{"compound": "C6FI2N3O6", "space_group": "C2", "system": "uniaxial [001] strain of +1%", "method": "DFT (LDA)", "calculated band-gap energy [eV]": 1.86}
{"compound": "TaSn3SSe7", "space_group": "P3m1", "system": "(0001) plane strained biaxially by +0.5%", "method": "BEEF-vdW", "calculated band-gap energy [eV]": 0.00}